amorphous indium-zinc oxide (1:3 In:Zn), Zn atom (bonded to 3 O; to 4 O without the defect; 1.85 Å from the defect) at an O vacancy (charge 0; the missing O was bonded to 1 In and 3 Zn; nearest metals In at 1.7 Å, Zn at 1.8 Å, Zn at 2.1 Å, Zn at 2.5 Å and In at 3.3 Å) / r²SCAN (remark: not checked against measurements; a learned potential made the glass; it may ionize in a larger cell; with the core hole its sign may differ) / initial-state Zn 1s core-level binding energy shift relative to the Zn average in the defect-free film 0.58 eV / Zn 1s binding energy shift in the initial-state approximation, relative to the same atom without the defect 0.74 eV
stepped Ni(100) surface with a single Ir adatom at a close-packed step / RPBE (remark: the adatom is metastable, as it's lower once it enters or rearranges the surface) / distance to the nearest Ni atom at the step's foot 2.43 Å / qB at the foot of the step -0.38 e / absolute value of the Hirshfeld magnetic moment at the step's foot 1.31 Bohr magnetons